Computed values

Q: What does HSE06 hybrid DFT give for a sheet of Ca2PbBr6?
A: The ionization energy is 7.71 eV.

Q: What does HSE06 hybrid DFT give for a Zn_Pd center (next to 1 In, 6 Pd and 7 Ti) in Ti2Pd3In (P-3m1, trigonal) (1 in 18)?
A: The substitution energy is 0.54 eV.

Q: What does vdW-DF2 give for a Ge_Sn center (site 2 of 3) in ordered Sn0.4Si0.6 (I-4m2, tetragonal) (1 in 12)?
A: The substitution energy is -0.23 eV.

Task: estimate the HSE06 hybrid DFT result for Zr3Ni8Al (Cm).
Answer: density of states N(E) averaged over approximately EF ± 0.4 eV 0.495 states/eV per atom